Computed values

compound; system; theory; closest-contact distance between adsorbate H and surface C atoms not bonded to each other [angstrom]
SiH3(NiPr2) on substrate-free graphene; coverage 0.77 per nm², intact; r2SCAN+rVV10; 2.76